Computed values

[r²SCAN+rVV10 on rev-vdW-DF2 geometries] bare WC(0001), ending in W, ordered monolayer of the amine C10H6F17N (R-NH2 → RNH2*, R = 1H,1H,2H,2H-perfluorodecyl), molecular coverage 3.42 nm⁻², 1 per periodic cell (remark: this kind of calculation missed its lab check; such changes were mostly too negative): WF shift vs. uncoated substrate = -1.45 eV
[RPBE//rev-vdW-DF2] Si2H6 on Ni-terminated δ-Ni2Si(100) (b < a < c setting) with 13.4 Si nm⁻² preadsorbed, 1.05 nm² surface supercell (remark: the same calculation in rev-vdW-DF2 missed its lab check on clean surfaces): adsorption energy (negative values indicate binding) = 0.25 eV
[r²SCAN-D4//ωB97X-D3(BJ)] the gas-phase dissociative ionization e⁻ + SePhCl → SeCl⁺ + Ph + 2 e⁻ (remark: not checked against measurements): thermodynamic threshold energy at 0 K = 12.15 eV
[DFT-r2SCAN] antipolar orthorhombic (Pbca) Hf0.5Zr0.5O2 with uncompensated vacancies on 3.12% of the O sites, clamped to the polar phase's (001) plane at -2% biaxial strain, in its own lowest orientation, one quasi-random Hf16Zr16O62 cell (remark: not checked against measurements): minimum pseudocubic lattice parameter = 4.951 Å, intermediate axis length of the pseudocubic unit cell = 5.156 Å, longest pseudocubic axis = 5.250 Å
[DFT-r2SCAN] amorphous indium gallium oxide with an atomic In:Ga ratio of 1:1, O atom (bonded to 3 In and 1 Ga; 2.80 Å from the defect) at an O vacancy (charge 0; the missing O was bonded to 2 In and 2 Ga; nearest metals Ga at 1.3 Å, In at 1.9 Å, In at 2.2 Å, Ga at 2.6 Å and Ga at 3.6 Å) (remark: not checked against measurements; a learned potential made the glass; with the core hole its sign may differ): initial-state O 1s binding energy relative to the average for oxygen in the defect-free film = -0.38 eV, initial-state chemical shift of the O 1s XPS binding energy from the same atom's defect-free value = 0.08 eV
[HSE06 on r²SCAN geometries] hexagonal GaN (gallium(III) nitride) [P6_3mc], interstitial sodium at an a-type threading edge dislocation (TED), Burgers vector 1/3⟨11-20⟩, line along [0001], glide plane (1-100), core structure: 8 ring, one defect per 10.4 Å of line (remark: not checked against measurements): thermodynamically stable defect charge state at the core, midgap Fermi level = 1 e, ground-state charge of the defect in bulk material away from the dislocation, EF at the middle of the band gap = 1 e, charge transition level ε(+1/-1) at the dislocation core, relative to the bulk VBM = 2.20 eV
[r²SCAN+rVV10 on rescaled rev-vdW-DF2 geometries] subsurface interstitial O under the Si-terminated C49-TiSi2(021) surface, axes a < c < b, 1.2 O atoms/nm², most stable site 2.37 to 4.73 Å deep (remark: the same calculation in rev-vdW-DF2 missed its lab check on pure metals; the real surface would probably be partly covered by its own adatoms): absorption energy (O referenced to gas-phase H2O − H2, negative = exothermic) = 1.67 eV, ΔE vs. O(ads) = 3.00 eV
[r²SCAN+rVV10//rev-vdW-DF2] reaction EtCpH* → (EtCp)* + H* on Si-terminated NiSi2(111) precovered with 13.0 Si per nm², 1.15 nm² cell, EtCpH: 1-ethylcyclopentadiene (remark: the same calculation in rev-vdW-DF2 missed its lab check on clean surfaces' barriers; the surface itself rearranges; the barrier may be too high, as the path starts above the reactants' lowest state): intrinsic activation energy of the surface step, from the adsorbed reactant = 1.53 eV